DFT results

manganese nickel gold nitride (Mn2NiAuN) [P4/mmm]
functional: r2SCAN
average imaginary part of the interband relative permittivity (800–2500 nm): 23

calcium ruthenium carbide (CaRu2C2) [I4/mmm]
functional: r2SCAN
average imaginary part of the interband relative permittivity (800–2500 nm): 15

Sc4Bi2SbSe [P2/m]
functional: r2SCAN+rVV10
average imaginary part of the interband relative permittivity (800–2500 nm): 11

La4RuSe2S [P2/m]
functional: r2SCAN+rVV10
average imaginary part of the interband relative permittivity (800–2500 nm): 8.8